Calculated properties

- KRa2LaO4 in Cmmm, orthorhombic: r2SCAN E_form -2.68 eV per atom
- Li2OsO4 in C2/m, monoclinic: r2SCAN E_form -1.59 eV per atom
- GaTeI in Pnnm, orthorhombic: r2SCAN+rVV10 E_form -0.48 eV per atom
- Cs2Au in Cmcm, orthorhombic: r2SCAN E_form -0.22 eV per atom